DFT results

YScInN3 (P2/m), neutral N interstitial, 24-atom cell, from the pure elements by GGA-PBEsol => ΔEf 1.75 eV
tetragonal InCa₄Sb (P4/mmm), neutral Sb-on-Ca antisite defect, 24-atom cell, from the pure elements by TM (remark: doubtful: it includes the strain energy of another functional's geometry) => ΔEf 0.39 eV
tetragonal RhIrBaSi₂ (I-4m2), neutral Ir-on-Si antisite defect, 25-atom cell, from the pure elements by r²SCAN => ΔEf 2.59 eV
triclinic GaIn₄BAs₆ (P1), neutral Ga-on-In antisite defect (site 4 of 4), 36-atom cell, from the pure elements by HSE (remark: doubtful: it includes the strain energy of another functional's geometry) => ΔEf -0.34 eV
MgCdZn2Te4 (Pm), neutral Zn vacancy (site 1 of 2), 32-atom cell, from the pure elements by r²SCAN => ΔEf 2.83 eV
BaAgGa3 (I4mm), neutral Ba vacancy, 25-atom cell, from the pure elements by PET-OMat-S (machine-learned potential) => ΔEf 2.79 eV
orthorhombic SnAg₂Se₃ (Fdd2), neutral Ag-site vacancy (site 3 of 3), 24-atom cell, from the pure elements by r²SCAN => ΔEf 0.74 eV
trigonal MnZr₆Si₂ (P31m), neutral Mn interstitial, 27-atom cell, from the pure elements by SCAN+rVV10 (remark: doubtful: it includes the strain energy of another functional's geometry) => ΔEf 1.64 eV
monoclinic NbOBrI₂ (C2), neutral Br-site vacancy, 30-atom cell, from the pure elements by r2SCAN+D3(BJ) => ΔEf 2.73 eV
cubic RhRuTi₂ (Fm-3m), neutral Ti-site vacancy, 32-atom cell, from the pure elements by HSE (remark: doubtful: it includes the strain energy of another functional's geometry) => ΔEf 1.79 eV
rhombohedral Cu₅Rh₃ (R-3m), neutral N interstitial, 32-atom cell, Rh-rich by vdW-DF-C09 (remark: doubtful: it includes the strain energy of another functional's geometry) => ΔEf -0.04 eV
tetragonal PdNb₆Ta (I4/mmm), neutral Ta-site vacancy, 32-atom cell, from the pure elements by GGA-PBEsol => ΔEf 2.36 eV
orthorhombic SnCa₃Se₄ (Cmmm), neutral Ca interstitial, 32-atom cell, from the pure elements by r²SCAN => ΔEf 1.04 eV
ZnSnTe₂, neutral Te-site vacancy (next to 3 Zn) in a sheet, 36-atom cell, from the pure elements by GGA-PBEsol => ΔEf 2.36 eV
WPd12 (Im-3), neutral W-on-Pd antisite, 26-atom cell, W-rich by r2SCAN+SOC (remark: doubtful: it includes the strain energy of another functional's geometry) => ΔEf 0.36 eV
trigonal Sr₃P₂ (tristrontium diphosphide) (P-3m1), neutral H interstitial, 30-atom cell, P-rich by GGA-PBEsol => ΔEf 0.60 eV